Simulation summary

HSE06 hybrid DFT predicts that a sodium interstitial defect (Naᵢ) in alpha-quartz silica (charge 0, spin 1/2, about C1 symmetry, nucleus: O with 2 Si at 1.60 to 1.61 Å, 3.73 Å from the atom with the most spin) (remark: this charge is never the stable one) has an a_iso(¹⁷O) of -11.0 MHz, a ¹⁷O anisotropic hfi parameter (A∥ − a)/2 of -1.00 MHz, a ¹⁷O quadrupolar coupling constant C_Q of -5.53 MHz, an electric field gradient asymmetry parameter of 0.15, a spin density integrated over the atom's Voronoi cell of 0.027 electrons and a N_s↑ − N_s↓ in the atom's PAW sphere of 0.001 electrons.
r²SCAN+rVV10//rev-vdW-DF2 gives PO* ⟶ O* + P* at the Si-terminated RhSi(011) surface (MnP structure, lattice constants b < a < c) (remark: not checked against measurements) a reaction energy at infinite separation of the adsorbed species of 0.66 eV.
DFT (PBEsol) predicts that the SnS-type GeSe monolayer (biaxial strain: +2%, starting geometry for relaxation: polar) (remark: not checked against measurements) has a 2D membrane stress in the armchair (AC) direction (+ tensile, − compressive) of 0.94 N/m and a zigzag-direction 2D stress (positive in tension) of 1.44 N/m.
scalar-relativistic PBE0 predicts that a two-atom system of uncharged As and Cs in free space (lowest-energy state found, classical scattering from the repulsive branch, as a function of c.m. collision energy) (remark: not checked against measurements) has a diffusion cross section at 100 eV of 5.26 Å², a diffusion cross section at 300 eV of 3.22 Å², a diffusion cross section at 1000 eV of 1.76 Å² and a diffusion cross section at 3000 eV of 0.917 Å².
r²SCAN+rVV10//rev-vdW-DF2 predicts that SiH₂Br/MoSi₂(110) (tetragonal phase, Mo/Si-terminated) (remark: the same calculation in rev-vdW-DF2 missed its lab check; some starts fell apart, so it may be short-lived) has a formation energy w.r.t. SiH₄(g) + HBr(g) + H₂(g) of -2.18 eV.
RPBE predicts that regular In-O bond near the a-Al₂O₃/a-In₃GaZn₂O₈ interface (1.7 Å into the amorphous In3GaZn2O8 from interface 1, total charge 0, reaction: among the atoms of In-O + HF, a step that breaks In-O, Zn-O, O-Al and O-H and forms Ga-F, In-O, In-O and O-H) (remark: one path at one site in one model; a more direct path may be much lower; not checked against measurements) has a barrier for the forward reaction of 1.00 eV and a back-reaction barrier, E_b,rev of 1.67 eV.
r2SCAN meta-GGA predicts that a single interstitial Al atom in a-Na₂Si₂O₅ (charge state 0, averaged over cells) (remark: a learned potential made the glass; charge or spin leaves the guest in some cells) has a Bader charge of Al at the start of migration of 2.59 e, a net spin moment at the initial site of the migration path of 1 μ_B, a d_NN(Al) in the initial state of migration of 1.75 angstrom and a glass strain energy at the initial minimum of the migration path of 11.41 eV.
ωB97X-D3(BJ) predicts that gaseous HCS⁻ (singlet, anion of: thioformyl radical) has a Hirshfeld charge of the carbon atom of -0.46 e, a Hirshfeld charge of the sulfur atom of -0.50 e and a Hirshfeld charge of the hydrogen atom of -0.04 e.
r2SCAN meta-GGA predicts that a free-standing 0.16 nm thick (100) film of Mo [Im-3m] (1 atomic layer, 300 K, current along [011]) (remark: not checked against measurements; the relaxation wasn't fully converged; magnetic here, unlike the bulk, perhaps spuriously) has a width-normalised Sharvin conductance G_Sh/W of 3.89 G₀/nm, a ballistic conductance per unit cross-sectional area of 1.91 ×10¹⁵ S/m², a ballistic conductance per area normalized to the bulk value of 1.66, a conductivity normalised by its bulk value at the same constant τ of 1.19 and a majority-spin fraction of the ballistic conductance of 69 %.
HSE06 on r²SCAN geometries predicts that an O atom (bonded to 1 In, 1 Ga and 2 Zn; 3.83 Å from the defect) at interstitial H (charge +1; as a hydroxyl; nearest metals Zn at 2.3 Å, Ga at 2.4 Å, Ga at 2.7 Å, Zn at 2.9 Å and Zn at 3.1 Å) in amorphous phase of In-Ga-Zn-O with 1:1:2 cation stoichiometry (remark: such values missed their lab check; a learned potential made the glass; includes a lasting rearrangement of the glass) has a NQCC C_Q for ¹⁷O of -2.54 MHz.
r2SCAN meta-GGA gives diffusion of the Si vacancy along the coincidence interface of tetragonal MoSi2(110) with Ti(0001) (coincidence lattice with 4:9 surface cells, θ = 0.1°, ε(Ti) = 2.8%, 2.5%) (remark: this method missed its lab check; an idealized interface) an energy barrier to migration along [-111] of 2.12 eV, a migration activation energy in-plane, at right angles to [-111] of 2.12 eV, a minimum migration barrier over directions, relative to the bulk value of 1.54 eV and a migration barrier in the easiest direction minus the bulk's, plus the segregation energy of -0.23 eV.
r²SCAN ΔSCF on r²SCAN+rVV10 geometries gives a surface Co atom (bonded to 7 Si, and to N of the adsorbate; 0.5 Å below the adsorbate-free surface's top heavy atom) beside intact adsorbed NH2 on Si-terminated bare CoSi₂(111) surface (outermost trilayer Si-Co-Si) (coverage = 0.91/nm2) (remark: its lab check passed, but had no case like this) a Co 2p3/2 BE shift from the substrate signal of -0.20 eV, an initial-state Co 2p3/2 chemical shift referenced to the substrate signal of 0.00 eV and a core-hole screening contribution to the Co 2p3/2 BE shift relative to the substrate signal of -0.20 eV.
r2SCAN meta-GGA predicts that an O atom (bonded to 1 In, 1 Ga and 2 Zn; 2.70 Å from the defect) at an O vacancy holding one H (charge -1; as H on metal; the missing O was bonded to 2 In and 2 Zn; nearest metals Zn at 1.8 Å, In at 2.1 Å, Zn at 2.1 Å, In at 2.4 Å and Ga at 3.3 Å) in amorphous InGaZnO₄ cooled from the melt at 270 K/ps (remark: not checked against measurements; a learned potential made the glass; it may ionize in a larger cell; metals trap two of the electrons, and in HSE06 such forms are almost never as stable as charge +1; without the cell's charged background, about 0.2 eV higher per unit of positive charge; with the core hole its sign may differ) has an initial-state O 1s core-level binding energy shift relative to the O average in the defect-free film of 0.40 eV and an initial-state chemical shift of the O 1s XPS binding energy from the same atom's defect-free value of 0.35 eV.
PBEsol + Landauer transport gives the asymmetric 21.8° grain boundary (1 -5 3)/(1 -17 5) (Σ21) in fcc Rh (remark: the same calculation in r2SCAN missed its lab check) an AR of 0.349 fΩ m², an average electron reflection coefficient, incident from the (1 -5 3) grain of 44.6 %, an average electron reflection coefficient, incident from the (1 -17 5) grain of 45.2 % and a Landauer conductance per unit area of 1.287 ×10¹⁵ S/m².
scalar-relativistic LDA gives a two-atom system of uncharged Pd and Hg in free space (lowest potential curve found, separated-atom asymptote set to zero) (remark: not checked against measurements) a potential energy of interaction with the atoms 0.9 Å apart of 463.6 eV, a potential energy of interaction with the atoms 1 Å apart of 293.7 eV, a potential energy of interaction with the atoms 1.1 Å apart of 189.7 eV, a potential energy of interaction with the atoms 1.2 Å apart of 123.6 eV, a potential energy of interaction with the atoms 1.3 Å apart of 80.02 eV and a potential energy of interaction with the atoms 1.4 Å apart of 51.65 eV.
PBE0-D3(BJ) gives the gas-phase reaction Be(OMe)2 → Be(OMe) + OMe (remark: not checked against measurements) a bond dissociation enthalpy (BDE) at 298 K of 479.4 kJ mol⁻¹ and a ΔS of reaction at T = 298 K and p = 1 bar of 126 J/(mol K).
transition-state theory on optB88-vdW//r²SCAN+rVV10 predicts that the reaction Ru(acac)2(CO)2 → Ru(acac)2(CO)* + CO* (Ru(acac)2(CO)2 = bis(acetylacetonato)dicarbonylruthenium) at a full inhibitor layer of aniline (bound by aniline → C6H6N* + ½ H2; 1.9 per nm²), less one molecule per cell, on pristine Ru(0001) (at a gas pressure of 10 Pa, in a 1.57 nm² simulation cell) (remark: not checked against measurements; with estimated vibrations) has a log10 of net reaction events per site per second at 150 °C, disregarding competing reactions of 4.1, a log10 of net reaction events per site per second at 250 °C, disregarding competing reactions of 4.0 and a log10 of net reaction events per site per second at 350 °C, disregarding competing reactions of 3.9.
rev-vdW-DF2 gives the elementary step CH₂C(CH₂)NH* + * → CH₂C(CH₂)N* + H* on Cu(111) (remark: not checked against measurements) a reaction energy at infinite separation of the adsorbed species of 0.67 eV.
r²SCAN+rVV10 gives anatase TiO₂ co-doped with 4 Al and 4 Ta on Ti sites per 8 formula units (energetically most favorable arrangement found, stress-free cell (P2/c)) (remark: not checked against measurements) a mean aluminum–ligand distance of 1.911 angstrom, an effective number of neighbours coordinating aluminum of 5.9, a mean tantalum–ligand distance of 1.969 angstrom and an effective number of neighbours coordinating tantalum of 5.9.
optB88-vdW//rev-vdW-DF2 gives the reaction P2* → 2 P* on Al-terminated θ-CuAl2(001) (remark: not checked against measurements; the surface itself rearranges) a reaction energy at infinite separation of the adsorbed species of -1.21 eV.
scalar-relativistic r²SCAN predicts that a two-atom system of uncharged K and Mo in free space (minimum-energy electronic state among those found) has a highest occupied one-electron energy level at an internuclear separation of 0.25 Å of -5.29 eV, a highest occupied one-electron energy level at an internuclear separation of 0.3 Å of -5.55 eV, a highest occupied one-electron energy level at an internuclear separation of 0.35 Å of -4.90 eV, a highest occupied one-electron energy level at an internuclear separation of 0.4 Å of -4.41 eV, a highest occupied one-electron energy level at an internuclear separation of 0.45 Å of -4.21 eV and a highest occupied one-electron energy level at an internuclear separation of 0.5 Å of -4.83 eV.
rev-vdW-DF2 gives SiH₃/C54-TiSi₂(111) (Si-terminated, Si precoverage 17.6 nm⁻²) (in-plane cell area 1.36 nm²) (remark: the surface itself rearranges; the layer rearranges into a lower form than its reference; the layer has a lower arrangement that the search missed; the search may have missed a lower arrangement of the layer) a nearest-neighbour distance from adsorbate Si to surface Si of 2.35 angstrom and an adsorbate Si–H bond length of 1.50 angstrom.
r²SCAN with HSE06 band edges predicts that interstitial Cl in ceria (CeO2) [Fm-3m] (with the pure elements as reservoirs) (remark: a lower state may be missing; not checked against measurements) has a ΔH_f (E_F = E_VBM + E_g/2) of 3.67 eV and a most stable charge state with the Fermi level at midgap of -1 e.
r2SCAN meta-GGA gives Σ5 (210)[001] symmetric tilt grain boundary of Cu3Au-type Al₃Sc with substitutional Ru on Sc sites (with 0.89 solute atoms per square nanometre) a shortest Ru–Al interatomic distance of 2.49 angstrom and a segregation-induced normal expansion of the grain boundary, relative to the undecorated boundary of 0.01 angstrom.